Computed values

In2Sb2Se3Te3 [R3m]
functional: r²SCAN
remark: doubtful: it includes the strain energy of another functional's geometry
ΔHf: -0.36 eV per atom

YScAl2N4 [P4/mmm]
functional: PET-OMAD-S (machine-learned potential)
ΔHf: -1.34 eV per atom